{"formula": "Ca3Y3Ge4", "sg": "Amm2, No. 38", "xc": "r²SCAN", "ε2 at 0.5 eV excluding the intraband (Drude) term": 14, "ε2 at 0.75 eV excluding the intraband (Drude) term": 12, "ε2 at 1 eV excluding the intraband (Drude) term": 15, "ε2 at 1.25 eV excluding the intraband (Drude) term": 16, "ε2 at 1.5 eV excluding the intraband (Drude) term": 14, "ε2 at 2 eV excluding the intraband (Drude) term": 14}
{"formula": "La6CSe3S2", "sg": "C2/m", "xc": "r²SCAN+rVV10", "centre of gravity of the occupied Se 4p states with respect to the Fermi energy [eV]": -4.01, "per-atom electron population of the occupied S(3p) states": 4.5, "centre of gravity of the occupied S 3p states with respect to the Fermi energy [eV]": -4.61}
{"formula": "RbGdP4O12", "sg": "P21/c", "xc": "r²SCAN", "electron effective mass for density of states calculations [m_0]": 45, "conduction band effective density of states Nc at 300 K [per cm³]": 7.6e+21, "energy of the next same-spin conduction band above the lowest conduction band [eV]": 0.00, "exchange splitting between the conduction band minima of the two spin channels [eV]": 0.97, "hole effective mass mp* [m_0]": 31, "density of states effective mass of holes [m_0]": 13}
{"formula": "Fr2NiP2", "sg": "Cmcm, No. 63", "xc": "r²SCAN+rVV10 shifted to the HSE06 gap", "RI at 589 nm (along a)": 2.85, "RI at 589 nm (along b)": 3.14, "index of refraction along c at a wavelength of 589 nm": 3.77}
{"formula": "Cu(C4H4N2)(SCN)", "sg": "P2_1, No. 4", "xc": "r²SCAN+rVV10", "46 component of the elastic stiffness tensor in Voigt notation [GPa]": -2.8}
{"formula": "lishizhenite (ZnFe2(SO4)4·14H2O)", "xc": "r²SCAN+U+rVV10", "mean atomic volume [Å3/atom]": 9.0}
{"formula": "Pb4Te3I2", "sg": "C2/m", "xc": "HSE", "theoretical Eg (direct) [eV]": 1.61, "theoretical Eg^SOC [eV]": 0.68, "theoretical direct band gap with SOC [eV]": 0.84}
{"formula": "Pt2AgZn3", "sg": "P4/mmm", "xc": "r²SCAN", "per-atom electron population of the occupied Pt(5d) states": 9.3, "centre of gravity of the occupied Pt 5d states with respect to the Fermi energy [eV]": -3.63, "per-atom electron population of the occupied Ag(4d) states": 9.9, "centre of gravity of the occupied Ag 4d states with respect to the Fermi energy [eV]": -5.52, "per-atom electron population of the occupied Zn(3d) states": 10, "centre of gravity of the occupied Zn 3d states with respect to the Fermi energy [eV]": -7.70}
{"formula": "CaScPd2As2", "sg": "P6_3/mmc, No. 194", "xc": "r²SCAN", "per-atom electron population of the occupied As(4p) states": 4.1, "centre of gravity of the occupied As 4p states with respect to the Fermi energy [eV]": -3.51}
{"formula": "PdSbO4", "sg": "Cmmm, No. 65", "xc": "r²SCAN", "mean atomic volume [Å3/atom]": 11.6}
{"formula": "Cr2GeTe6", "sg": "P-31m", "xc": "r²SCAN+rVV10", "shear modulus G [GPa]": 19.0, "modulus of elasticity in tension [GPa]": 50.5, "Poisson's ratio σ": 0.33, "calculated density [g cm⁻³]": 6.60, "hydrostatic bulk modulus [GPa]": 48.5, "elastic anisotropy index Aᵁ": 0.84}
{"formula": "Ti6V7", "sg": "R-3m, No. 166", "xc": "r²SCAN", "ε2 at 3 eV excluding the intraband (Drude) term": 17, "ε2 at 5 eV excluding the intraband (Drude) term": 7.8}